Simulation summary

We ran DFT (r2SCAN) on ordered BaIn₀.₅Al₀.₅ (space group Amm2, #38) and found that its electrons per atom (filled shells, Ba 5p) is 6.0, its band centre from the Fermi level (filled shells, Ba 5p) is -14.22 eV, its electrons per atom (filled shells, In 5s) is 1.4, its band centre from the Fermi level (filled shells, In 5s) is -5.20 eV, its electrons per atom (filled shells, In 5p) is 2.9 and its band centre from the Fermi level (filled shells, In 5p) is -1.35 eV.
We ran DFT (r2SCAN) on CuZn₇ (space group P6̄m2, #187) and found that its electrons per atom (filled shells, Cu 3d) is 9.8, its band centre from the Fermi level (filled shells, Cu 3d) is -3.60 eV, its electrons per atom (filled shells, Zn 3d) is 10 and its band centre from the Fermi level (filled shells, Zn 3d) is -8.12 eV.